Computed values

Formula; Case; Theory; Heat released on adsorption [kJ/mol]; Barrier to molecular transport through the crystal [RT]
SiO2 in the SSZ-35 (STF) framework at 1 bar and 320 K; unary Cl2 adsorption; VASP (rev-vdW-DF2); 32.3; 2.74